Calculated properties

Task: estimate the PBEsol on r²SCAN+rVV10 geometries result for TiO2:Al (rutile, 2 Al_Ti + 1 V_O in 16 f.u.) (most stable configuration found, (110)-oriented film, +2% in-plane biaxial strain, Cm symmetry, axes of the ideal rutile cell, a ≤ b) (remark: not checked against measurements; the rutile cell can't hold a distortion that may lower it; for one orientation of the dopants).
Answer: mean Born effective charge of Al along a 3.96 e, mean Born effective charge of Al along b 3.96 e, mean Born effective charge of Al along c 3.56 e, mean Born effective charge of Ti along a 5.42 e, mean Born effective charge of Ti along b 5.42 e and mean Born effective charge of Ti along c 6.76 e